We ran r2SCAN + SOC on p-type conduction in sulvanite-type Cu3Se4V (remark: The undoped crystal's own electrons and holes change the coefficient by 10 μV/K or more up to 10¹⁸ per cm³ at 900 K, and the second set's often at heavier doping and lower temperature too. Those values hang on the gap, and on giving electrons and holes the same relaxation time. r2SCAN usually makes a gap too narrow. HSE06 gives these bands a gap of 1.69 eV) and found that its absolute Seebeck coefficient S(T = 900 K) at doping level N = 1e+18 cm⁻³ is 504 μV K⁻¹, its absolute Seebeck coefficient S(T = 900 K) at doping level N = 1e+19 cm⁻³ is 515 μV K⁻¹, its absolute Seebeck coefficient S(T = 900 K) at doping level N = 1e+20 cm⁻³ is 328 μV K⁻¹ and its absolute Seebeck coefficient S(T = 900 K) at doping level N = 1e+21 cm⁻³ is 145 μV K⁻¹.